First-principles data

[HISS] IrNiSnTi in I-4m2: maximum atom-resolved spin moment = 0.846 Bohr magnetons
[r²SCAN] Ni3PtSc2 in R-3m (remark: without LO-TO splitting): highest optical phonon frequency at Γ = 324 cm-1
[LDA] Ni3Pt in R-3m: N(E) within ~0.2 eV of EF = 1.732 states/eV per atom, avg. Fermi velocity vF = 2.529 10⁵ m/s, spin polarization ratio near the Fermi energy = -74.91 %, maximum atom-resolved spin moment = 0.672 Bohr magnetons
[r²SCAN] BeCdP4Sn2 in I-4: elastic Debye temperature θD = 357.2 K
[r²SCAN] Ag3S2Se2V in Cmm2 (remark: without LO-TO splitting): highest optical phonon frequency at Γ = 399 cm-1
[PBEsol+DMFT] Ba2CuNiO4 in C2/m, -3% biaxial strain in the (001) plane, other dimensions held: calculated electronic band gap = 1.15 eV
[HSE06+D3(BJ)] vulcanite CuTe, (001) in-plane biaxial strain of +4.5% (remark: doubtful): E_strain = 26.97 meV/atom
[PET-OMAD-S (machine-learned potential)] As2BaCu2 in P4/nmm, +1.2% [001]/[100] shear strain: E_strain = 0.409 meV/atom, shear stress τ = 0.581 GPa
[SCAN] MgSe2 in R-3m, +1.2% biaxial strain in the (0001) plane: average volume per atom = 25.0 A^3/atom
[GGA-PBEsol] Sc2Te in P6_3/mmc (remark: doubtful): phonon-limited in-plane resistivity ρab at 300 K = 118.1 micro-ohm cm, phonon-limited resistivity along the c axis at 300 K = 128.5 micro-ohm cm, EPC constant λ = 0.610, electron mean free path at 300 K = 1.475 nm
[PET-MAD-S 1.6 (machine-learned potential)] Ag2CuMg3 in P4/mmm: bulk modulus B0 = 70 GPa
[vdW-DF2] AuFK2 in R-3m: elastic Debye temperature θD = 157.9 K
[SevenNet-0 (machine-learned potential)] Ag5GaZr in P4/mmm (remark: without LO-TO splitting): highest optical phonon frequency at Γ = 175 cm-1
[MACE-MPA-0 (machine-learned potential)] Rb2SrCdCl6 in Fm-3m: average volume per atom = 32.9 A^3/atom
[HSE06] AlS2Tl in C2/c (remark: doubtful: it relaxed to a cell whose proportions differ from the given one's by over 8%): average volume per atom = 28.0 A^3/atom
[PET-MAD-S 1.6 (machine-learned potential)] cubic SbTi3: formation energy = -0.46 eV atom⁻¹
[r2SCAN+D3(BJ)-ATM] C2N2 in Pbca, under an applied pressure of 1 GPa: average volume per atom = 14.9 A^3/atom
[GGA-PBEsol] Bi5O12SbW in P1, (010) in-plane biaxial strain of +1.5%: min. optical phonon freq. at Γ (imag. as negative) = 59.08 cm-1, average high-frequency dielectric constant = 6.821, n∞ (orientational average) = 2.612
[HSE06] CdIn2Se2Te2 in C2: calculated electronic band gap = 1.53 eV
[r2SCAN+rVV10] CdS3SeZn3 in R3m: average volume per atom = 21.5 A^3/atom
[r²SCAN] Ge4SSeTe2 in R3m, (0001) in-plane biaxial strain of -1.5%: average volume per atom = 25.0 A^3/atom
[HSE06] FeMnO3 in R-3 (remark: doubtful: the run may have ended in a false, metastable or unconverged electronic or spin state): min. optical phonon freq. at Γ (imag. as negative) = -2351 cm-1
[HSE06] Cu4InSn in F-43m (remark: without LO-TO splitting): highest optical phonon frequency at Γ = 265 cm-1
[PET-MAD-S 1.6 (machine-learned potential)] Ge2Si3Sn in I-4m2: formation energy = 0.06 eV atom⁻¹
[r²SCAN] Mo2Si8TiW in P4/mmm: phonon-limited in-plane resistivity ρab at 300 K = 15.61 micro-ohm cm, phonon-limited resistivity along the c axis at 300 K = 165.6 micro-ohm cm, EPC constant λ = 0.305, electron mean free path at 300 K = 17.77 nm
[AM05] Cd2Li2PSb in R3m (remark: without LO-TO splitting): highest optical phonon frequency at Γ = 319 cm-1
[GGA-PBEsol] PSc2Sn in R-3m: min. optical phonon freq. at Γ (imag. as negative) = 104.6 cm-1
[r²SCAN] B7NP6 in I-4m2: conduction-band effective mass = 0.34 m_e
[MACE-MPA-0 (machine-learned potential)] AgCuIn2S3Se in P1: formation energy = -0.46 eV atom⁻¹
[HSE06] Se2Te2TiW in P-6m2, in the NbWSe2Te2 lattice: N(E) within ~0.2 eV of EF = 0.193 states/eV per atom
[SevenNet-0 (machine-learned potential)] AlAsGa4Sb4 in R3m: formation energy = -0.18 eV atom⁻¹
[HSE06] Ba2IrO6Zn in Fm-3m (remark: not the ground state): average volume per atom = 13.2 A^3/atom